Computed values

DFT (r2SCAN) run on Au2RuO6 in #12 finished: enthalpy of formation = -0.26 eV per atom
r²SCAN+rVV10 run on La2BiS5 in #2 finished: enthalpy of formation = -1.73 eV per atom
hybrid DFT (HSE06) run on SrTcO3 in #36 finished: enthalpy of formation = -2.26 eV per atom
r²SCAN+rVV10 run on In2SbSe5 in #156 finished: enthalpy of formation = -0.49 eV per atom